VPb (P213) / r²SCAN+SOC / enthalpy of formation: 0.5 eV per atom
Hf2CN (P4/mmm) / DFT (PBEsol) / atomic volume: 12 Å3/atom